Computed values

At the r2SCAN-L level, HfPdCuIn (F-43m) shows a calculated bandgap of 0.0 eV. According to TM, Cd3ZnSTe3 (R3m) (+3% biaxial strain in the (11-20) plane) has a calculated bandgap of 0.2 eV. At the mBEEF level, SnCGeSi5 (Pmm2) (+4.5% shear strain between [001] and [010]) shows a calculated bandgap of 0.0 eV. At the HSE12s level, MgPtGa₃ (I4mm, #107) shows a calculated bandgap of 0.0 eV. At the HSE06 level, Al₂GeTe (I4̄2d, #122) (+2.25% shear strain between [100] and [001]) shows a calculated bandgap of 1.6 eV. At the HSE06 level, ZrRuCoAl (F4̄3m, #216) shows a calculated bandgap of 0.6 eV. At the r2SCANh level, GaNbO4 (F-43m) (+1.5% uniaxial strain along [110]) shows a calculated bandgap of 6.4 eV. Experimentally, unstrained Ga0.25Al0.75As (alloy, F-43m) has a band gap of 2.0 eV (300 K, indirect, Schottky barrier photoresponse). At the HSE06 level, ordered Ga₀.₂₅Al₀.₇₅As (P4̄3m, #215) (-1.5% biaxial strain in the (001) plane) shows a calculated bandgap of 1.9 eV. At the PBEsol level, ScZrW4 (F-43m) shows a calculated bandgap of 0.0 eV. At the RS-DDH level, Ag₂B₂TeS₂Se (C2, #5) (+2.4% biaxial strain in the (001) plane) shows a calculated bandgap of 2.0 eV. At the LDA level, NiAu₂CuSn₂ (Immm, #71) (at 4 GPa) shows a calculated bandgap of 0.0 eV. At the r2SCAN level, Li₃PSe₄ (I4̄2m, #121) shows a calculated bandgap of 2.3 eV. According to HSE06, Rb₂LiTcO₄ (I4̄, #82) has a calculated bandgap of 2.0 eV. At the LDA level, TlInSeCl₆ (I4̄, #82) (-2.4% uniaxial strain along [001]) shows a calculated bandgap of 1.5 eV. According to AM05, InAl₂P₂Sb (Cm, #8) (+2.4% uniaxial strain along [100]) has a calculated bandgap of 1.0 eV. According to PBEsol+DMFT, Ti4CuAg (P4/mmm) (on the lattice of Ti4AuAg) has a calculated bandgap of 0.0 eV.